Simulation summary

CoTi intermetallic, (110)-cut slab, approximately 8 Å thick, with Zr on the outermost Ti sites
functional: PW91
work function: 3.11 eV

hafnium lead silicide Hf2PbSi [Pmn21, no. 31], (100) facet, 5.9 Å thick film
functional: PBE
work function: 4.21 eV

epsilon-FeSi-type NiSi, (001) facet, 4.5 Å thick film
functional: r2SCAN
work function: 4.79 eV
experiment: NiSi (Pnma): work function 4.84 eV

molybdenum titanium carbide MoTiC2 [P-6m2, no. 187], (11-20) facet, 3.6 Å thick film
functional: PBE
work function: 3.99 eV

strontium copper arsenide SrCu2As2 [I4/mmm, no. 139], (101) facet, 3.9 Å thick film
functional: RPBE
work function: 4.49 eV

TiTaGe2Si2 [C2, no. 5], (100) facet, 4.3 Å thick film
functional: PBE
work function: 4.35 eV

Mn3Ir intermetallic [P63/mmc, no. 194], (0001) facet, 8.0 Å thick film
functional: PBE
remark: doubtful
work function: 4.99 eV

η-AuSn4 [Ccce, no. 68], (001) facet, 6.6 Å thick film
functional: PW91
work function: 4.00 eV

vanadium niobium sulfide VNbS4 [Cmmm, no. 65], (100) facet, 16.4 Å thick film
functional: PBE
work function: 5.26 eV

TiWC2 [R-3m], (11-20) surface, 7.6 Å film
functional: revPBE
work function: 3.98 eV

Ta2WMo2 intermetallic [C2/m, no. 12], (100) facet, 6.5 Å thick film
functional: PBEsol
work function: 4.10 eV

CoPtGeSi [P21, no. 4], (100) facet, 9.6 Å thick film
functional: optB86b-vdW
work function: 4.82 eV

MgIn [P4/mmm], (110) surface, 9.3 Å film
functional: PBEsol
work function: 3.98 eV

rock-salt TaC [Fm-3m, no. 225], (110) facet, 9.5 Å thick film
functional: vdW-DF-cx
work function: 3.95 eV
experiment: TaC (Fm-3m): work function 3.8 eV

PdNi5 intermetallic [C2/m, no. 12], (100) facet, 6.2 Å thick film
functional: PBE
work function: 4.98 eV

Li, (110) film, about 7 Å thick, with Ca for the outermost Li
functional: r2SCAN
work function: 3.70 eV

AgCuNiSn intermetallic, (110)-cut slab, with a thickness of about 9 Å
functional: PBEsol
work function: 4.46 eV

Ni3Fe intermetallic [I4/mmm, no. 139], (100) facet, 7.1 Å thick film
functional: PBE
work function: 4.67 eV

hafnium niobium carbide Hf3NbC4 [R-3m, no. 166], (11-20) facet, 4.9 Å thick film
functional: PBE
work function: 3.70 eV

molybdenum indium selenide Mo3InSe3 [P63/m, no. 176], (0001) facet, 11.1 Å thick film
functional: LDA
work function: 4.72 eV

ordered Hf0.5Ti0.5Se2, Sb_Hf in a sheet, 1/6 substitution
functional: r2SCAN
work function: 5.83 eV

B1 InN, (001) facet, 7.0 Å thick film
functional: r2SCAN
work function: 4.32 eV

cobalt gallium arsenide Co2GaAs [P21, no. 4], (001) facet, 9.4 Å thick film
functional: r2SCAN
work function: 4.54 eV

chromium tantalum telluride CrTaTe4 [Pmn21, no. 31], 2D form, N = 2 layers
functional: LDA
work function: 4.99 eV

MnFeCo2 intermetallic [Imm2, no. 44], (010) facet, 4.0 Å thick film
functional: PBEsol
work function: 4.65 eV

vanadium niobium nitride VNbN2 [P3m1, no. 156], (11-20) facet, 6.2 Å thick film
functional: PBE
work function: 4.15 eV

TaGe2, (0001) film, about 9 Å thick, with As for the outermost Ge
functional: r2SCAN
work function: 4.49 eV

TiMo intermetallic, (010)-cut slab, approx. thickness: 12 Å, orientation: {110} (parent cubic basis)
functional: PBEsol
work function: 4.62 eV

hafnium molybdenum sulfide HfMoS4 [Pm, no. 6], 2D form, N = 2 layers
functional: LDA
work function: 6.40 eV

BiScSTe2 [R3m], sheet, 2 layers
functional: PBEsol
remark: doubtful
work function: 5.79 eV

niobium titanium oxide NbTiO4 [I-4m2, no. 119], (100) facet, 5.9 Å thick film
functional: PBE
work function: 3.39 eV

NiAs-type NiS, (10-10) facet, 9.0 Å thick film
functional: r2SCAN
work function: 5.52 eV